Computed values

| formula | case | method | remark | result |
|---|---|---|---|---|
| Mn substituting for Ru at the Σ5 (310)[001] symmetric tilt grain boundary in RuAl with the CsCl structure | 0.84 nm² per solute atom | DFT (r2SCAN) | not checked against measurements | segregation energy at the most stable site, relative to a substitutional site in bulk RuAl (negative = favorable segregation) -0.40 eV |
| S_Ru substitutional defect at the coincidence-site interface of RuAl(110) and cubic (3C) SiC(111) with Si termination | 1 solute per 1.64 nm², 13:20 surface unit cell match, twist angle 16.1°, SiC strain 0.8% and -1.3% | DFT-PBEsol | not checked against measurements; an idealized interface, with no sites tried inside the SiC | segregation energy at the most stable site, relative to a substitutional site in bulk RuAl (negative = favorable segregation) -1.21 eV |
| S_Al substitutional defect at the RuAl(110)/Ti(0001) coincidence-lattice interface | one impurity atom per 1.26 nm², near-coincidence match of 10:18 surface cells, in-plane rotation 5.3°, misfit accommodated by straining the titanium -2.2% and -4.2% | DFT-PBEsol | not checked against measurements; an idealized interface, with no sites tried inside the Ti | segregation energy at the most stable site, relative to a substitutional site in bulk RuAl (negative = favorable segregation) -0.42 eV |
| Al-for-Ru substitution at the CSL interface of RuAl(110) and TiN(111) (Ti-terminated) | antisite coverage of 1 per 1.64 nm², lattice matching 13:21 (surface cells), θ = 11.3°, ε(TiN) = 1.7%, -1.2% | DFT (r2SCAN) | not checked against measurements; an idealized interface, with no sites tried inside the TiN | segregation energy at the most stable site, relative to a substitutional site in bulk RuAl (negative = favorable segregation) -0.10 eV |
| Mn substituting for Al at the metastable form of the coincidence interface of RuAl(110) with O-terminated α-quartz SiO2(0001) | one solute atom per 1.26 nm², matched at 10:6 surface cells, rotated by 0°, SiO2 strained by 1.1% and -1% | RPBE | not checked against measurements; an idealized interface, with no sites tried inside the SiO2; the partner has distorted; the clean interface may be only metastable; the host has moments that may be an artifact; the interface was relaxed in a higher electronic state | segregation energy at the most stable site, relative to a substitutional site in bulk RuAl (negative = favorable segregation) 0.18 eV |
| Al-for-Ru substitution at the CSL interface of RuAl(110) and WC-type TaN(0001) (Ta-terminated) | substituting on the most compressed Ru site, one antisite atom per 1.51 nm², matched at 6:10 surface cells, rotated by 24.7°, TaN strained by 1.6% and -0.5% | DFT (r2SCAN) | not checked against measurements; an idealized interface, with no sites tried inside the TaN | impurity segregation energy with respect to a substitutional lattice site in bulk RuAl (negative if bound) 0.68 eV |